Simulation summary

Q: What does HSE06 give for the Zn vacancy in zincblende ZnTe (spin state with total moment 0 μB for defect charge 0 and 1 μB for defect charge -1) (remark: the spin is unsure; such energies were too low in their lab check)?
A: The vertical optical emission energy, conduction band to defect, charge 0 before capture is 0.44 eV and the vertical optical transition energy for hole ionization at q = 0 is 1.81 eV.

Task: estimate the HSE06 on r2SCAN geometries result for the F primary knock-on atom (PKA) in AlF<sub>3</sub> (α-AlF<sub>3</sub>, CN = 2 (Al), 176 atoms, 0 K, knock-on along the Miller–Bravais direction [0.86 0.14 -1 0.32], 29° from the closest bond, miss distance 0.9 Å to the Al atom 1.6 Å in front, one MD run with 29.7 eV PKA energy) (remark: not checked against measurements).
Answer: max. PE over trajectory frames (perfect lattice taken as zero) 19.54 eV

Q: What does HISS give for missing O atom near the interface of amorphous La<sub>2</sub>O<sub>3</sub> with amorphous HfO<sub>2</sub> (0.5 Å into the amorphous La2O3 from interface 1, total charge 0, reaction: the O vacancy + H2 → 2 H on its cations) (remark: one path at one site in one model; the start was held apart, and is no minimum; the H2 is bound to the site; not checked against measurements)?
A: The ΔE = E<sub>final</sub> − E<sub>initial</sub> is -2.48 eV.

Q: What does HSE06 give for Pt on Si's site next to interstitial Na in diamond cubic Si (space group Fd-3m) (charge 0, spin 1/2, about C1 symmetry, nucleus: Pt with 4 Si at 2.32 to 2.38 Å and 1 Na at 2.67 Å, part of the defect and with the most spin) (remark: transition-metal guests' couplings missed their lab check; the ground state is unsure; much of the isotropic part may be the PAW potential's error; the orbital term is left out, and may be large)?
A: The ¹⁹⁵Pt hyperfine A-tensor eigenvalue closest to zero is 206 MHz, the ¹⁹⁵Pt hyperfine A-tensor eigenvalue of intermediate magnitude is -501 MHz, the ¹⁹⁵Pt principal hyperfine coupling constant (largest in magnitude) is -552 MHz and the ¹⁹⁵Pt isotropic hyperfine coupling, core-polarization part is -91.3 MHz.

Task: estimate the HSE06-D3(BJ) result for the band of the O-H stretch of weakly hydrogen-bonded OH bonded to Si (2 modes per cell) at the reacting site before the step O-HfCl3* + H2O2 → O-HfCl2(OOH)* + HCl (earlier: HfCl4 binds at O-H and loses Cl as HCl) on α-cristobalite SiO2(101) with 4.9 single silanols per nm² (1.6 nm² cell).
Answer: ⟨d⟩ of the stretching bonds 0.959 Å

Task: estimate the PBEsol on r2SCAN geometries result for one impact of a neutral 5 eV Cl atom on bare TiN(100) (incident along the normal, aimed at a point 0.1 Å from the highest Ti atom, on a line that passes 0.10 Å from Ti 0.2 Å below the top and 0.10 Å from N 2.2 Å below the top, slab at 0 K) (remark: not checked against measurements; one trajectory, not a mean).
Answer: residual energy change of the relaxed slab with the Cl and everything it emitted, at rest, versus the pristine slab and the isolated projectile -3.95 eV

Q: What does RPBE give for lattice diffusion of Mg in fcc Al (remark: the same calculation in r2SCAN missed its lab check)?
A: The activation energy for diffusion (including any defect formation energy) is 1.18 eV.

Task: estimate the optB88-vdW//rev-vdW-DF2 result for the surface reaction CHCHCH* → CHCHC* + H* over θ-CuAl<sub>2</sub>(101) (Al/Cu termination) (remark: the same calculation in rev-vdW-DF2 missed its lab check; the surface itself rearranges).
Answer: E<sub>a</sub> from the adsorbed reactant 1.34 eV